* B-type Sc2O3 in C2/m, Ru substituting for Sc (site 2 of 3), 1 in 12: r²SCAN energy of substitution 8.40 eV
* AlGa$_{4}$N$_{2}$P$_{3}$ in R3m, substitutional silicon impurity at the gallium site (Si$_\text{Ga}$) (site 3 of 4), 1 in every 12 substituted: r²SCAN energy of substitution 0.57 eV
* Ca3Ni3Ga8 in P-1, Si substituting for Ga (7-fold site), 1 in 16: r2SCAN+rVV10 energy of substitution 0.15 eV
* SnLa$_{4}$AsS$_{2}$ in P2/m, substitutional lead impurity at the arsenic site (Pb$_\text{As}$), 1 in every 4 substituted: r²SCAN energy of substitution 2.42 eV
* Zn$_{3}$S$_{2}$Se in P$\bar{4}$m2, substitutional nitrogen impurity at the sulfur site (N$_\text{S}$) (site 2 of 2), 1 in every 16 substituted: GGA-PBEsol energy of substitution 3.06 eV
* GaInAs$_{2}$ in Pmm2, substitutional bismuth impurity at the arsenic site (Bi$_\text{As}$) (next to 3 Ga and 1 In), 1 in every 12 substituted: HSE energy of substitution 0.99 eV
* 211 MAX phase vanadium aluminium carbide, substitutional magnesium impurity at the vanadium site (Mg$_\text{V}$), 1 in every 16 substituted: r²SCAN energy of substitution 2.01 eV
* InCu$_{4}$Sb in F$\bar{4}$3m, substitutional lead impurity at the antimony site (Pb$_\text{Sb}$), 1 in every 4 substituted: HSE (remark: doubtful: it includes the strain energy of another functional's geometry) energy of substitution -0.07 eV
* iron trigallide (FeGa$_{3}$) in P4$_{2}$/mnm, substitutional scandium impurity at the gallium site (Sc$_\text{Ga}$) (2-fold site), 1 in every 24 substituted: GGA-PBEsol energy of substitution -0.04 eV
* fcc elemental iron, antimony on a lattice site (Sb$_\text{Fe}$), 1 in every 27 substituted: HSE energy of substitution 0.05 eV
* monoclinic CaGe$_{2}$O$_{5}$, substitutional nickel impurity at the germanium site (Ni$_\text{Ge}$) (6-fold site), 1 in every 8 substituted: r2SCAN+rVV10 energy of substitution 3.66 eV
* thortveitite-type indium pyrosilicate, substitutional bismuth impurity at the indium site (Bi$_\text{In}$), 1 in every 6 substituted: GGA-PBEsol energy of substitution 0.92 eV